Q: What does r²SCAN give for the (311) surface plane of MgCuAs (F-43m) (remark: perhaps lowered by a distortion)?
A: The specific surface energy is 1.0 J m⁻².

Task: estimate the r²SCAN result for Ta2Mo3 (I4/mmm).
Answer: total magnetic moment per atom 0.0 μB/atom

Task: estimate the r²SCAN result for GdInO3 (P6_3cm).
Answer: shear elastic modulus 62 GPa and Young's modulus of elasticity 163 GPa

Q: What does PBEsol+DMFT at 600 K give for monoclinic NaNiO2 (double counting: following, bands: pbesol, kelvin: 600)?
A: The magnetic-ion contribution to the states at the poorer edge of that gap is 0.00 %.